Simulation summary

| Formula | Space group | Method | Excess enthalpy over a mechanical mixture of I4/mmm Sc2InN3 and I4/mmm Sc2AlN3 [meV/atom] |
|---|---|---|---|
| AlInN6Sc4 | Cmmm | LDA | 20.44 |